DFT results

- Sb2ScAlO6 (Pmm2): DFT (LDA) (remark: doubtful) hole mass (harmonic mean over directions) 0.431 m_e